First-principles data

the gas-phase dissociation VH(OEt)3 → V(OEt)3 + H by B2GP-PLYP-D3(BJ)//ωB97X-D3(BJ) (remark: not checked against measurements) -> ΔE_diss(0 K) 2.29 eV
gas-phase dissociation Ir(iPr-amd)(C2H4) → Ir(iPr-amd) + C2H4, iPr-amd: N,N'-diisopropylacetamidinato by B2GP-PLYP-D3(BJ)//ωB97X-D3(BJ) (remark: not checked against measurements) -> ΔE_diss(0 K) 2.64 eV
gas-phase dissociation Cr(CO)5(SMe2) → Cr(CO)4(SMe2) + CO by PBE0-D3(BJ)//ωB97X-D3(BJ) (remark: not checked against measurements) -> ΔE_diss(0 K) 1.68 eV
the gas-phase dissociation HfCl4(AsH3) → HfCl3(AsH3) + Cl by CCSD(T)//ωB97X-D3(BJ) (remark: not checked against measurements) -> ΔE_diss(0 K) 5.12 eV
the gas-phase dissociation Pt(CO)3(CNMe) → Pt(CO)3 + CNMe, CNMe: methyl isocyanide by ωB97M-V//ωB97X-D3(BJ) (remark: not checked against measurements) -> ΔE_diss(0 K) 0.78 eV
gas-phase dissociation BMe2(OtBu) → BMe(OtBu) + CH3 by CCSD(T)//ωB97X-D3(BJ) (remark: not checked against measurements) -> ΔE_diss(0 K) 4.23 eV
the gas-phase dissociation LaCl3(NHMe2) → LaCl3 + HNMe2 by CCSD(T)//ωB97X-D3(BJ) (remark: not checked against measurements) -> ΔE_diss(0 K) 1.48 eV
the gas-phase dissociation Hf(NMe2)3(O2CH) → Hf(NMe2)3 + O2CH by PBE0-D3(BJ)//ωB97X-D3(BJ) (remark: not checked against measurements) -> ΔE_diss(0 K) 5.69 eV
gas-phase dissociation Sc(NH2)(OiPr)2 → Sc(OiPr)2 + NH2 by B2GP-PLYP-D3(BJ)//ωB97X-D3(BJ) (remark: not checked against measurements) -> ΔE_diss(0 K) 4.22 eV
the gas-phase dissociation LaCl2(NiPr2) → LaCl(NiPr2) + Cl by r2SCAN-D4//ωB97X-D3(BJ) (remark: not checked against measurements) -> ΔE_diss(0 K) 5.28 eV
gas-phase dissociation PdH(hfac) → Pd(hfac) + H, hfac: hexafluoroacetylacetonato by B2GP-PLYP-D3(BJ)//ωB97X-D3(BJ) (remark: not checked against measurements) -> ΔE_diss(0 K) 2.11 eV
gas-phase dissociation W(CO)5(NMe3) → W(CO)4(NMe3) + CO by ωB97M-V//ωB97X-D3(BJ) (remark: not checked against measurements) -> ΔE_diss(0 K) 1.64 eV
gas-phase dissociation GeCl2(OiPr) → GeCl2 + OiPr by CCSD(T)//ωB97X-D3(BJ) (remark: not checked against measurements) -> ΔE_diss(0 K) 1.88 eV
gas-phase dissociation ScCl2(OtBu) → ScCl(OtBu) + Cl by PBE0-D3(BJ)//ωB97X-D3(BJ) (remark: not checked against measurements) -> ΔE_diss(0 K) 5.21 eV
the gas-phase dissociation Te(NH2)(NHtBu) → Te(NH2) + NHtBu by PBE0-D3(BJ)//ωB97X-D3(BJ) (remark: not checked against measurements) -> ΔE_diss(0 K) 2.07 eV
gas-phase dissociation MoCl2(NCMe)2 → MoCl(NCMe)2 + Cl, NCMe: acetonitrile by B2GP-PLYP-D3(BJ)//ωB97X-D3(BJ) (remark: not checked against measurements) -> ΔE_diss(0 K) 2.82 eV
gas-phase dissociation MnCp(CO)2(CNMe) → MnCp(CO)(CNMe) + CO, CNMe: methyl isocyanide by r2SCAN-D4//ωB97X-D3(BJ) (remark: not checked against measurements; the double hybrid and the other functionals disagree; a ground state's spin is unsure) -> ΔE_diss(0 K) 2.36 eV
loss of PH3 from TaCl5(PH3) to give TaCl5 in the gas phase by CCSD(T)//ωB97X-D3(BJ) (remark: not checked against measurements) -> ΔE_diss(0 K) 0.64 eV
gas-phase dissociation GeMe3(dmp) → GeMe2(dmp) + CH3, dmp: 3-dimethylaminopropyl by B2GP-PLYP-D3(BJ)//ωB97X-D3(BJ) (remark: not checked against measurements) -> ΔE_diss(0 K) 3.33 eV
gas-phase dissociation Ru(allyl)Cl(CO) → Ru(allyl)(CO) + Cl by CCSD(T)//ωB97X-D3(BJ) (remark: not checked against measurements; some of this molecule's thresholds have a large triples correction) -> ΔE_diss(0 K) 4.11 eV
the gas-phase dissociation Cr(CO)4(NMe3) → Cr(CO)4 + NMe3 by PBE0-D3(BJ)//ωB97X-D3(BJ) (remark: not checked against measurements) -> ΔE_diss(0 K) 1.50 eV
gas-phase dissociation ScH(NMe2)2 → Sc(NMe2)2 + H by ωB97M-V//ωB97X-D3(BJ) (remark: not checked against measurements) -> ΔE_diss(0 K) 3.28 eV
gas-phase dissociation TiF3(NMe2) → TiF2(NMe2) + F by CCSD(T)//ωB97X-D3(BJ) (remark: not checked against measurements; some of this molecule's thresholds have a large triples correction) -> ΔE_diss(0 K) 5.94 eV
gas-phase dissociation P(OH)(OiPr)2 → P(OiPr)2 + OH by r2SCAN-D4//ωB97X-D3(BJ) (remark: not checked against measurements) -> ΔE_diss(0 K) 4.26 eV
gas-phase dissociation La(NMe2)2(OH) → La(NMe2)2 + OH by CCSD(T)//ωB97X-D3(BJ) (remark: not checked against measurements) -> ΔE_diss(0 K) 5.15 eV
gas-phase dissociation GaMe2(iPr-amd) → GaMe2 + iPr-amd, iPr-amd: N,N'-diisopropylacetamidinato by B2GP-PLYP-D3(BJ)//ωB97X-D3(BJ) (remark: not checked against measurements) -> ΔE_diss(0 K) 4.50 eV
gas-phase dissociation Ni(dmae)2 → Ni(dmae) + dmae, dmae: 2-dimethylaminoethoxo by r2SCAN-D4//ωB97X-D3(BJ) (remark: not checked against measurements; the double hybrid and the other functionals disagree) -> ΔE_diss(0 K) 4.45 eV
gas-phase dissociation B(NH2)(NHtBu)2 → B(NHtBu)2 + NH2 by ωB97M-V//ωB97X-D3(BJ) (remark: not checked against measurements) -> ΔE_diss(0 K) 5.27 eV
gas-phase dissociation Co(vtms)(CO)2(NO) → Co(CO)2(NO) + SiMe3(vinyl), vtms: vinyltrimethylsilane by r2SCAN-D4//ωB97X-D3(BJ) (remark: not checked against measurements) -> ΔE_diss(0 K) 1.50 eV
gas-phase dissociation AcOnBu → CH3CH2CH2CHOC(O)CH3 + H, parent molecule: butyl acetate by CCSD(T)//ωB97X-D3(BJ) (remark: not checked against measurements) -> ΔE_diss(0 K) 4.17 eV
gas-phase dissociation MgCp2(NH3) → MgCp(NH3) + Cp by PBE0-D3(BJ)//ωB97X-D3(BJ) (remark: not checked against measurements) -> ΔE_diss(0 K) 3.25 eV
Mo(CO)5(pyridine) → Mo(CO)5 + pyridine, isolated molecules, py: pyridine by r2SCAN-D4//ωB97X-D3(BJ) (remark: not checked against measurements) -> ΔE_diss(0 K) 1.45 eV